First-principles data

When RhAsTe (P213) is calculated with hybrid DFT (HSE06), the calculated bandgap energy is 1.05 eV.
We ran DFT (r2SCAN) on the point defect Te_P in BaAlP2O8 (P-3m1) (16.7% Te doping) and found that its DOS within ~0.4 eV of E_F is 0.492 states/eV per atom.